First-principles data

Pt4Sr2Si3 (I-4m2) | DFT (r2SCAN) | nearest neighbours (Pt–Si) 2.40 Å | nearest neighbours (Sr–Si) 3.18 Å
C9H12N2O6 (P1) | r²SCAN+rVV10 | nearest neighbours (H–O) 0.98 Å | nearest neighbours (H–N) 1.03 Å | nearest neighbours (C–H) 1.08 Å | nearest neighbours (C–O) 1.22 Å | nearest neighbours (C–C) 1.35 Å